Simulation summary

Within binary-encounter-Bethe (BEB) theory on G0W0 levels//ωB97X-D3(BJ), gaseous Mo(CO)4(PH3) (name: tetracarbonyl(phosphine)molybdenum) (remark: not checked against measurements) is found to have an electron-impact ionization rate coefficient (Maxwellian electrons, kT = 2 eV) of 1.3e-15 m³/s, an electron-impact ionization rate coefficient (Maxwellian electrons, kT = 3 eV) of 7.4e-15 m³/s, an electron-impact ionization rate coefficient (Maxwellian electrons, kT = 5 eV) of 3.7e-14 m³/s and an electron-impact ionization rate coefficient (Maxwellian electrons, kT = 10 eV) of 1.7e-13 m³/s.

Within HSE06, C on B's site next to a vacancy of B in BN in F-43m (charge +1, spin 3/2, about Cs symmetry, nucleus: N with 1 C at 1.45 Å and 2 B at 1.56 Å, 2.82 Å from the atom with the most spin) is found to have a principal ¹⁴N hyperfine value (smallest in size) of 11.0 MHz, a principal ¹⁴N hyperfine value (middle in size) of 11.3 MHz, a principal ¹⁴N hyperfine value (largest in size) of 33.1 MHz and a core-polarization part of the isotropic ¹⁴N hyperfine coupling of -7.24 MHz.